First-principles data

With LDA, we obtain for NiAuSn in No. 139 (uniaxial [100] strain of +1.5%, laterally clamped) an electronic density of states near the Fermi level (within about 0.2 eV) of 0.668 states/eV per atom, a ΔE vs. the undeformed cell of 2.152 meV atom⁻¹ and a σ_uniaxial (tensile > 0) of 2.610 GPa.
Calculations on indium (In) in No. 63 with HSE06 yield an electronic density of states near the Fermi level (within about 0.2 eV) of 0.409 states/eV per atom.
Calculations on NbRu2 in No. 139 (cell parameters taken from MoRu2) with rev-vdW-DF2 yield an electronic density of states near the Fermi level (within about 0.2 eV) of 0.915 states/eV per atom and a mean Fermi velocity ⟨v_F⟩ of 4.157 10⁵ m/s.
With LDA (VWN), we obtain for Ti2GeC in R-3m an electronic density of states near the Fermi level (within about 0.2 eV) of 0.557 states/eV per atom and a mean Fermi velocity ⟨v_F⟩ of 3.664 10⁵ m/s.
With rMS-RPBEl, we obtain for Mg4PdGa in No. 97 an electronic density of states near the Fermi level (within about 0.2 eV) of 0.333 states/eV per atom.
Calculations on ScNbSn in No. 129 with r2SCAN yield an electronic density of states near the Fermi level (within about 0.2 eV) of 0.964 states/eV per atom, a ħω_p (directional average) of 3.195 eV, a bare in-plane plasma frequency ω_p,ab of 3.398 eV, a Drude ħω_p (c-axis component) of 2.743 eV, a bulk resistivity × MFP, directional mean of 14.43 10⁻¹⁶ Ω m² and a resistivity–mean free path product in the basal plane of 13.33 10⁻¹⁶ Ω m².
With AM05, we obtain for Hf2Mn3Ir in No. 166 (-3% biaxial strain parallel to (11-20)) (remark: not the ground state) an electronic density of states near the Fermi level (within about 0.2 eV) of 0.915 states/eV per atom, a spin polarization near E_F of 19.32 % and a maximum site-projected spin moment of 1.828 μ_B.
Calculations on LaZnGa in No. 194 with HSE06 yield an electronic density of states near the Fermi level (within about 0.2 eV) of 0.340 states/eV per atom.
Calculations on ScNb4Cu in No. 123 (cell parameters taken from ScZr4Cu) with HSE06 yield an electronic density of states near the Fermi level (within about 0.2 eV) of 1.137 states/eV per atom.
Calculations on CaYCuAl in No. 216 (cell parameters taken from CaYCuGa) with PBEsol yield an electronic density of states near the Fermi level (within about 0.2 eV) of 0.617 states/eV per atom, a mean Fermi velocity ⟨v_F⟩ of 4.542 10⁵ m/s, a ħω_p (directional average) of 4.604 eV and a bulk resistivity × MFP, directional mean of 12.03 10⁻¹⁶ Ω m².
Calculations on LaNiGe in No. 109 with r2SCAN yield an electronic density of states near the Fermi level (within about 0.2 eV) of 0.716 states/eV per atom.
Calculations on HfNi2Si2 in I4/mmm with r²SCAN+SOC yield an electronic density of states near the Fermi level (within about 0.2 eV) of 0.490 states/eV per atom.
With PBEsol, we obtain for Ta3Mo5 in No. 115 an electronic density of states near the Fermi level (within about 0.2 eV) of 0.525 states/eV per atom, a G_Hill of 104.7 GPa, a modulus of elasticity (Hill average) of 276.4 GPa, a single-crystal elastic constant C11 of 385.8 GPa, a single-crystal elastic constant C12 of 216.3 GPa and a single-crystal elastic constant C13 of 165.9 GPa.
With HSE06, we obtain for Si4C3Ge in No. 25 (under 12 GPa pressure) an electronic density of states near the Fermi level (within about 0.2 eV) of 0.086 states/eV per atom.
Calculations on Ni4MgSb in No. 12 with PBEsol yield an electronic density of states near the Fermi level (within about 0.2 eV) of 0.714 states/eV per atom, a G_Hill of 40.74 GPa, a modulus of elasticity (Hill average) of 112.4 GPa, a polycrystalline Poisson's ratio ν (Hill average) of 0.380, an aggregate compressional wave velocity V_P of 5.041 km s⁻¹ and a polycrystalline transverse sound velocity of 2.221 km s⁻¹.
With optB88-vdW, we obtain for Ca4Zn in No. 87 (cell parameters taken from Sr4Zn) an electronic density of states near the Fermi level (within about 0.2 eV) of 1.018 states/eV per atom.
With WC, we obtain for vanadium monohydride (VH) in No. 66 (cell parameters taken from TaH) an electronic density of states near the Fermi level (within about 0.2 eV) of 0.522 states/eV per atom and a mean Fermi velocity ⟨v_F⟩ of 3.025 10⁵ m/s.
With PBEsol, we obtain for Au2SnSb in R-3m (-1.5% biaxial strain in the (11-20) plane) an electronic density of states near the Fermi level (within about 0.2 eV) of 0.457 states/eV per atom, a mean Fermi velocity ⟨v_F⟩ of 10.42 10⁵ m/s, a ΔE vs. the undeformed cell of 3.457 meV atom⁻¹ and a mean biaxial stress (tension positive) of -1.641 GPa.
With r²SCAN+rVV10, we obtain for ScHfSn in No. 129 an electronic density of states near the Fermi level (within about 0.2 eV) of 0.564 states/eV per atom.
With r²SCAN-L, we obtain for ordered Hf0.5Ti0.5SeTe in No. 10 (uniaxial strain ∥ [010]: +2%) an electronic density of states near the Fermi level (within about 0.2 eV) of 0.242 states/eV per atom.
With r2SCAN, we obtain for SrAl2SiSn in No. 156 an electronic density of states near the Fermi level (within about 0.2 eV) of 0.160 states/eV per atom, a ħω_p (directional average) of 2.053 eV, a bare in-plane plasma frequency ω_p,ab of 2.383 eV, a Drude ħω_p (c-axis component) of 1.137 eV, a bulk resistivity × MFP, directional mean of 62.17 10⁻¹⁶ Ω m² and a resistivity–mean free path product in the basal plane of 48.30 10⁻¹⁶ Ω m².
Calculations on CuAgSn in P4/nmm with PBEsol yield an electronic density of states near the Fermi level (within about 0.2 eV) of 0.390 states/eV per atom, a G_Hill of 13.65 GPa, a modulus of elasticity (Hill average) of 38.87 GPa, a single-crystal elastic constant C11 of 109.6 GPa, a single-crystal elastic constant C12 of 62.39 GPa and a single-crystal elastic constant C13 of 72.78 GPa.
Calculations on La2Ru3Pt in No. 166 with PBEsol+U+SOC yield an electronic density of states near the Fermi level (within about 0.2 eV) of 0.758 states/eV per atom.
With PBEsol, we obtain for VCrIr3Mn3 in No. 187 (uniaxial strain ∥ [11-20]: +1%) an electronic density of states near the Fermi level (within about 0.2 eV) of 1.312 states/eV per atom, a ΔE vs. the undeformed cell of 1.645 meV atom⁻¹ and a σ_uniaxial (tensile > 0) of 4.091 GPa.
Calculations on Zn2CdAl2 in No. 139 (cell parameters taken from Zn2InAl2) with vdW-DF-cx yield an electronic density of states near the Fermi level (within about 0.2 eV) of 0.410 states/eV per atom.
Calculations on InAl3P4 in I4/mmm with AM05 yield an electronic density of states near the Fermi level (within about 0.2 eV) of 0.456 states/eV per atom.
With MS0, we obtain for IrNiCu in I4mm (at 5 GPa) an electronic density of states near the Fermi level (within about 0.2 eV) of 1.125 states/eV per atom and a mean Fermi velocity ⟨v_F⟩ of 3.119 10⁵ m/s.
With mBEEF, we obtain for BaZrCu in No. 129 an electronic density of states near the Fermi level (within about 0.2 eV) of 1.154 states/eV per atom.
With optB86b-vdW, we obtain for In2Mg in No. 12 (remark: doubtful) an electronic density of states near the Fermi level (within about 0.2 eV) of 0.422 states/eV per atom.
Calculations on Co8N in No. 225 with optB86b-vdW yield an electronic density of states near the Fermi level (within about 0.2 eV) of 1.179 states/eV per atom, a spin polarization near E_F of -53.34 % and a maximum site-projected spin moment of 1.872 μ_B.
Calculations on CaNiAsN in No. 129 with r2SCAN yield an electronic density of states near the Fermi level (within about 0.2 eV) of 0.419 states/eV per atom.
Calculations on Ta2CrCu in No. 225 with LAK yield an electronic density of states near the Fermi level (within about 0.2 eV) of 0.775 states/eV per atom and a mean Fermi velocity ⟨v_F⟩ of 2.815 10⁵ m/s.